Simulation summary

DFT (r2SCAN) predicts that trigonal KAlPH in P3m1, #156 has a volume of 20.2 A^3/atom.
r2SCAN+rVV10 gives LiBaHTe in P3m1 a formation enthalpy of -1.30 eV atom⁻¹.
DFT (r2SCAN) predicts that Li2BaO2 in C2/c has a calculated min. direct gap of 3.50 eV.
RPBE predicts that the (1 1 1) cubic ScIrSb surface in F$\bar{4}$3m, #216 has an adsorption energy of OH calculated with the RPBE functional of -1.33 eV.